Compound	Symmetry	Functional	Result
Hf-Ni-Bi compound Hf$_{6}$NiBi$_{2}$	P$\bar{6}$2m	DFT (r2SCAN)	ε″ (interband, 3 eV) 13; ε″ (interband, 5 eV) 11
terbium iron boride (Tb$_{3}$FeB$_{7}$)	Cmcm	DFT (r2SCAN)	atomic volume 11.4 Å³/atom